First-principles data

## alpha-Al₂O₃ in R3̄c, rhombohedral, molybdenum incorporated on the aluminum sublattice (MoAl), charge +2, spin 1/2, about C1 symmetry, nucleus: O with 3 Al at 1.89 to 2.06 Å and 1 Mo at 1.90 Å, 1.9 Å from the atom with the most spin
HSE06 results
principal ¹⁷O hyperfine value (smallest in size): 6.65 MHz
principal ¹⁷O hyperfine value (middle in size): 10.8 MHz
principal ¹⁷O hyperfine value (largest in size): -23.0 MHz
core-polarization part of the isotropic ¹⁷O hyperfine coupling: 5.49 MHz

## Ga(CH₂)(CH₃)₂ + HF abstraction channel of the gas-phase F + Ga(CH₃)₃ reaction
transition-state theory with Eckart tunneling on ωB97M-V//ωB97X-D3(BJ) results
remark: in ωB97M-V at 300 °C it's limited by collisions, so only an upper bound; overstated, as the saddle lies below the reactants; the pair may be trapped as a complex
log10 of the rate constant in cm³ molecule⁻¹ s⁻¹ (100 °C, high-pressure limit): -9.3
log10 of the rate constant in cm³ molecule⁻¹ s⁻¹ (200 °C, high-pressure limit): -9.2
log10 of the rate constant in cm³ molecule⁻¹ s⁻¹ (300 °C, high-pressure limit): -9.2
log10 of the rate constant in cm³ molecule⁻¹ s⁻¹ (400 °C, high-pressure limit): -9.1

## an O vacancy holding one H in amorphous In2O3 (in cells of 150 atoms), charge 0, with H bonded to In at 2.00 Å, In at 2.02 Å, and 2.60 Å from the nearest O
r2SCAN results
remark: a learned potential made the glass
Bader charge of H: -0.46 e

## reaction Ru(dmbd)(CO)3* → Ru(dmbd)(CO)2* + CO* on Ru(0001) precovered with 7.5 CO per nm², 1.59 nm² cell, dmbd: 2,3-dimethylbutadiene
RPBE//rev-vdW-DF2 results
remark: the reactant is unbound in this method, so this means little
activation barrier from the adsorbed reactant: 0.10 eV

## the reaction Hf(N(CH3)2)4(NH)* → Hf(HN(CH3)2)(N(CH3)2)3N* on Hf/N-terminated HfN(100)
harmonic transition-state theory on optB88-vdW//rev-vdW-DF2 results
remark: the same calculation in rev-vdW-DF2 missed its lab check on barriers
log10 of the forward rate constant in s⁻¹ (200 °C): -4.5
log10 of the forward rate constant in s⁻¹ (300 °C): -1.6
log10 of the forward rate constant in s⁻¹ (400 °C): 0.4
log10 of the backward rate constant in s⁻¹ (300 °C): 5.6

## reaction of adsorbed WF₆ with adsorbed AlH₂ to form adsorbed WF₅ and AlH₂F on W(110)
harmonic transition-state theory on r2SCAN+rVV10//rev-vdW-DF2 results
remark: the same calculation in rev-vdW-DF2 missed its lab check on barriers; an adsorbed state has a lower form, perhaps behind a barrier; the path may rise further; only an estimate, as no saddle converged
log10 of the forward rate constant in s⁻¹ (200 °C, per site at unit coverages): -2.6
log10 of the forward rate constant in s⁻¹ (300 °C, per site at unit coverages): 0.0
log10 of the forward rate constant in s⁻¹ (400 °C, per site at unit coverages): 1.9

## HI* dissociation into H* and I* on Br-covered Mo(110) (6.2 Br atoms nm⁻²), lateral cell area: 1.12 nm²
rev-vdW-DF2 results
remark: this method missed its lab check on clean surfaces' barriers; the saddle is mainly another motion than the bond's breaking; the clean surface's value is doubtful
energy of the transition state less that on the clean surface, both relative to the gas: 0.39 eV

## dissociation of MoP(PF₃)₃* into MoP(PF₃)₂* and PF₃* on Mo/N-terminated β-Mo₂N(001)
rev-vdW-DF2 results
remark: this method missed its lab check; the program warned about an electronic state; only an estimate, as no saddle converged; the top lies below the separated reactants or products
activation barrier from the adsorbed reactant: 0.15 eV

## a Si dangling bond (backed by three C) near the interface of Al2O3 on 4H-SiC(0001), 0.9 Å into the 4H-SiC from interface 1, the Si face, (0001), of 4H-SiC against Al2O3, total charge -1, reaction: among the atoms of Si-H + H in a bond of the channel, a step that breaks C-H, Si-H, O-Al and Al-O and forms Si-C, Si-H, O-Al, Al-O, Al-H, Al-O, O-Al and Al-H
r2SCAN results
remark: one path at one site in one model; a more direct path may be much lower; more than one step, with one saddle converged; not checked against measurements
forward barrier: 0.86 eV
reverse barrier: 3.37 eV

## precursor complex in the gas-phase ligand metathesis of Mo(CH₃)₃Cl₂ with Al(CH₃)₃ giving Mo(CH₃)₄Cl and Al(CH₃)₂Cl, S = 1/2
ωB97X-D3(BJ) results
Mo-Cl distance (bond that the reaction breaks): 2.36 Å
Mo-Cl Mayer bond order (bond that the reaction breaks): 0.90
Al-C distance (bond that the reaction breaks): 1.97 Å
Al-C Mayer bond order (bond that the reaction breaks): 1.03
Mo-C distance (bond that the reaction forms): 3.83 Å
Mo-C Mayer bond order (bond that the reaction forms): 0.00

## the gas-phase ligand exchange ZrF4 + Al(N(CH3)2)3 → Zr(N(CH3)2)F3 + Al(N(CH3)2)2F
ωB97X-D3(BJ) results
Zr-N distance (new bond in the first product): 2.00 Å
Zr-N Mayer bond order (new bond in the first product): 0.99
Hirshfeld charge on the Zr in the first product: 0.91 e
Al-F distance (new bond in the second product): 1.66 Å
Al-F Mayer bond order (new bond in the second product): 1.05
Hirshfeld charge on the Al in the second product: 0.64 e

## clean silicon (111)-2×2 surface with adatoms, reaction Si3H8(g) → Si2H5* + SiH3* (dissociative adsorption; Si2H5 goes to the Si adatom and SiH3 to the Si rest atom) at an adatom and the nearest rest atom (bare Si and bare Si), lateral cell size 1.54 nm²
HSE06-D3(BJ)//r2SCAN+rVV10 results
remark: not checked against measurements
adsorption energy before reaction (negative if bound): -0.75 eV
reaction energy (from the separated reactants to the product): -2.50 eV

## SiO₂ glass of ordinary density modelled by the bond-switching method, reaction Si-O + HCl → Si-Cl + H-O of one molecule with one Si-O bond, representative scissile bond of 1.62 Å, attacked Si center 4-fold coordinated by O, departing O 2-fold by Si with a bond angle of 127°
rev-vdW-DF2 on r2SCAN+rVV10 geometries results
remark: not checked against measurements; the glass is a bond-switching model
energy of the molecule beside the bond before it reacts (relative to the free gas and the empty glass): -0.26 eV

## β-Si₃N₄(0001) terminated with 6.0 NH₂ and 6.0 NH groups per nm², reaction N-TaCl4* + N2H4 → N-TaCl3(NHNH2)* + HCl (co-reactant's ligand exchange; following N-H* + TaCl5 → N-TaCl4* + HCl; the grafted Ta is bonded to one N of the surface; one surface proton has also moved), lateral cell size 1.50 nm²
transition-state theory on HSE06-D3(BJ)//r2SCAN+rVV10 with a ωB97M-V cluster correction results
remark: r2SCAN+rVV10 missed its lab check on barriers; a higher saddle may lie on the way; other bonds change too; the products lie above the transition state
log10 of the rate of crossing the barrier in s⁻¹ (from the gas at 1 Torr, per free site, 200 °C): -5.0
log10 of the rate of crossing the barrier in s⁻¹ (from the gas at 1 Torr, per free site, 300 °C): -4.1
log10 of the rate of crossing the barrier in s⁻¹ (from the gas at 1 Torr, per free site, 400 °C): -3.4
log10 of the rate constant of crossing the barrier in s⁻¹ (from the adsorbed state, 100 °C): -7.4
log10 of the rate constant of crossing the barrier in s⁻¹ (from the adsorbed state, 200 °C): -3.5
log10 of the rate constant of crossing the barrier in s⁻¹ (from the adsorbed state, 300 °C): -0.9

## cubic SZn, barium incorporated on the zinc sublattice (BaZn)
r2SCAN with HSE06 band edges results
remark: the host's gap may be too narrow
transition level above valence band (+1/0): 0.35 eV
transition level below conduction band (+1/0): 3.03 eV

## bare Ir(111), band of the symmetric Ir-C stretch of C bonded to three Ir and O (mixed with the skeletal bend at Ir bonded to C and 9 Ir; skeletal bend at Ir bonded to C, Co and 9 Ir; one mode per cell) at the reacting site after the step CoCp(CO)2 → Co(C5H5)(CO)* + CO*, 1.0 nm² cell
rev-vdW-DF2 results
remark: the product may have lower forms
mean length of the stretching bonds: 2.115 Å

## cubic CHf in Fm3̄m, cubic, tungsten interstitial migration
r2SCAN results
Bader charge of W (at the transition state): 0.89 e
magnetic moment of W (at the transition state): 0 μB
relaxation volume (at the transition state): 28.7 Å³
shortest W-C distance (at the transition state): 1.97 Å
shortest W-Hf distance (at the transition state): 2.29 Å

## S-covered Al(100) at a coverage of 18.9 S atoms/nm², starting from the clean surface, A = 1.27 nm² per surface cell
r2SCAN+rVV10 results
remark: a rebuilt layer, which a real surface needn't reach; from a provisional projection
mean S-Al ICOHP (added S bonded to 3 Al): -4.91 eV
mean S-Al bond order ICOBI (added S bonded to 3 Al): 0.67

## monoclinic HfO₂ in P2₁/c, monoclinic, nitrogen–yttrium complex (NO–YHf), charge +3, spin 1/2, on the O site with 3 Hf at a mean 2.08 Å, about C1 symmetry, nucleus: Hf with 7 O at 2.03 to 2.31 Å, 3.08 Å from the atom with the most spin
r2SCAN on HSE06 geometries results
net spin on the atom (in its Voronoi cell): 0.010 electrons

## non-crystalline InGaZnO₄, one Kr atom, at one cell's bottleneck, in a ring of 3 In, 3 Zn and 6 O atoms, centred 2.04 Å from the nearest atom of the undisturbed glass, closest contact Kr to O 2.64 Å
r2SCAN+rVV10 results
remark: a learned potential made the glass; bonds of the glass change; a lower path may be missing
length of the hop over the barrier: 2.4 Å
largest net move of an atom of the glass in the hop over the barrier: 1.8 Å
barrier of that single hop from its shallower side (at coarser settings): 0.05 eV
barrier of that single hop from its deeper side (at coarser settings): 1.95 eV

## MgO, scandium–scandium complex (ScMg–ScMg), lowest-energy configuration for each charge state
HSE06 results
remark: the supercell may bias an open shell's anisotropy; not checked against measurements
slope of the formation energy with tensile biaxial strain in the (001) plane (charge +1, Fermi level at the valence band top, minimum over orientations): -147 meV/%
slope of the formation energy with tensile biaxial strain in the (001) plane (charge +1, Fermi level at the valence band top, maximum over orientations): -129 meV/%
slope of the formation energy with tensile strain under uniaxial stress along [110] (charge +1, Fermi level at the valence band top, minimum over orientations): -95 meV/%
slope of the formation energy with tensile strain under uniaxial stress along [110] (charge +1, Fermi level at the valence band top, maximum over orientations): -45 meV/%

## first transition state in the aqueous cleavage of the Ge-Ge bond of Ge(OH)F2-GeH3 (a cluster model of germanium) by water, 3 further explicit waters, in pure water, associative path; at this point: Ge-O forms and H transfer
ωB97M-V/SMD//B3LYP-D4 results
Ge-Ge Wiberg bond order (bond to the leaving group): 0.91
intrinsic atomic orbital charge on the central Ge: 1.43 e
intrinsic atomic orbital charge on the leaving Ge: 0.27 e
Ge-O Wiberg bond order (forming bond): 0.37

## H-adsorbed rutile SnO₂(110), 4.7 H nm⁻², from the bare surface, A = 1.29 nm² per surface cell
rev-vdW-DF2//r2SCAN+rVV10 results
remark: a rebuilt layer, which a real surface needn't reach; electrons probably enter the slab's conduction band, so it's sensitive to the cell and method; sensitive to the slab's thickness
shift of the vacuum level from the unmodified surface (against the potential deep in the slab): -2.11 eV

## gas-phase dissociation CoCp(CO)(py) → Co(CO)(py) + Cp, py: pyridine
B2GP-PLYP-D3(BJ)//ωB97X-D3(BJ) results
remark: not checked against measurements; a ground state's spin is unsure; spin-contaminated; an electronic state is unsure
bond dissociation energy at 0 K: 2.77 eV

## amorphous multicomponent oxide with In, Ga and Zn cations in a mole ratio of 1:4:1, Ga atom (bonded to 5 O; 2.42 Å from the defect) at interstitial H (charge +1; as a hydroxyl; nearest metals Ga at 2.4 Å, Zn at 2.5 Å, In at 2.6 Å, In at 2.8 Å and Zn at 3.4 Å)
r2SCAN results
remark: not checked against measurements; a learned potential made the glass; without the cell's charged background, about 0.2 eV higher per unit of positive charge; with the core hole its sign may differ
initial-state Ga 1s binding-energy shift (relative to its element's mean in the defect-free film): 0.44 eV
initial-state Ga 1s binding-energy shift (relative to the same atom without the defect): 0.47 eV

## gaseous SnH(NMe2), name: (dimethylamido)hydridotin
binary-encounter-Bethe (BEB) theory on G0W0 levels//ωB97X-D3(BJ) results
remark: this method missed its lab check
peak total electron-impact ionization cross section: 13.7 Å²

## amorphous multicomponent oxide with In, Ga and Zn cations in a mole ratio of 1:3:6, O atom (bonded to 1 In, 1 Ga and 1 Zn at 1.83 to 2.17 Å), quenched structure 6, no defects
r2SCAN results
remark: such values missed their lab check; a learned potential made the glass
quadrupole coupling C_Q of ¹⁷O: 4.78 MHz
field-gradient asymmetry η: 0.85

## non-crystalline MgSiO₃, reaction Si-O + H2 → Si-H + H-O of one molecule with one Si-O bond, at one 1.56 Å bond of the attacked SiO4 unit, selected for low transition-state energy, the leaving O bridging 1 Si and 1 Mg at an angle of 144°
r2SCAN on r2SCAN+rVV10 geometries results
remark: not checked against measurements; a learned potential made the glass; the search is unsure in glasses with a metal
energy of the molecule beside the bond before it reacts (relative to the free gas and the empty glass): -0.03 eV

## amorphous multicomponent oxide with In, Ga and Zn cations in a mole ratio of 1:1:2, O atom (neighbours Ga at 1.88 Å (which has 3 O), Ga at 1.88 Å (4 O), In at 2.17 Å (4 O); 5.83 Å from the defect) at an O vacancy (charge +1; the missing O was bonded to 2 Ga and 1 Zn; nearest metals Ga at 1.9 Å, Zn at 2.3 Å, Ga at 2.4 Å, Zn at 3.1 Å and Ga at 3.5 Å)
LAK on r2SCAN geometries results
remark: a learned potential made the glass; this form is never the stable one in HSE06
net s spin on the atom (in its PAW sphere): 0.011 electrons
net p spin on the atom (in its PAW sphere): 0.051 electrons

## reaction Al(C2H5)3* → Al(C2H5)2* + C2H5* on Al-terminated γ-TiAl(110) precovered with 8.8 Cl per nm², lateral cell area: 1.37 nm²
harmonic transition-state theory on r2SCAN+rVV10//rev-vdW-DF2 results
remark: the same calculation in rev-vdW-DF2 missed its lab check on clean surfaces' barriers; the surface itself rearranges; counts from the reactant's rearranged layer; the top may be too high, as its layer is in a higher form than the reactant's; the search may have missed a lower arrangement of the layer; may include a further rebuilding of the surface; the layer is metastable; any barrier to entering the layer is left out; the slab's lower magnetic state isn't used; may be too fast, as any rise to the separated fragments isn't counted
log10 of the reaction probability per collision from the gas (300 °C, if the layer doesn't block it): -4.6

## InP, carbon–carbon complex (CP–CP), charge +2, atom: In with 1 C at 2.32 Å, 2 P at 2.62 Å and 1 In at 3.05 Å, 1.9 Å from the defect
HSE06 ΔSCF on r2SCAN geometries results
remark: such values missed their lab check, which had only other elements; one k-point can split like atoms by about 0.3 eV
core-level In 3d binding-energy shift (relative to the perfect crystal): 0.61 eV

## the gas-phase ligand exchange CoCl2 + SiH3N(CH3)2 → Co(N(CH3)2)Cl + SiH3Cl
ωB97X-D3(BJ) results
reaction entropy at 298 K and 1 bar: 14.5 J/(mol K)
zero-point contribution to the reaction enthalpy: -3.3 kJ/mol